ZnCu2SiS2Se2 [Fmm2] / PET-MAD-S 1.6 (machine-learned potential) / isotropic shear modulus μ (Hill approximation) 31.63 GPa / polycrystalline Young's modulus (Hill) 83.05 GPa / polycrystalline Poisson's ratio ν (Hill average) 0.313 / longitudinal sound velocity vl (polycrystalline) 4.959 km s⁻¹ / polycrystalline shear wave velocity 2.589 km s⁻¹ / Debye temperature from elastic wave velocities 320.6 K